Simulation summary

We ran MGGAC on a (110)-oriented slab of RhCu₄Al₅ (t_film ≈ 9 Å, surface ∥ parent {310}_cubic) and found that its density of states within about 0.2 eV of the Fermi level is 0.310 states/eV per atom.